Within r2SCAN, ruthenium substituted on a Si site at the CSL interface between C54-type TiSi2(001) and Ti-terminated TiN(111) (substituting on the most compressed Si site, one solute atom per 1.38 nm², matched at 7:19 surface cells, rotated by 4.2°, TiN strained by -3.1% and -3.6%, with a the shortest axis and c the longest) (remark: not checked against measurements; an idealized interface, with no sites tried inside the TiN; may depend strongly on the coverage; the host has moments that may be an artifact; the interface was relaxed in a higher electronic state) is found to have a segregation energy from a substitutional site in bulk TiSi2 (negative if bound) of -0.52 eV.
Within r2SCAN, Zn_Ti at the (113) twin boundary in C54 TiSi2 (substituted atom: Ti, distance to boundary plane: 3.5 Å, area per solute: 0.72 nm², axis convention: a < b < c) (remark: not checked against measurements) is found to have a segregation energy from a substitutional site in bulk TiSi2 (negative if bound) of -0.37 eV.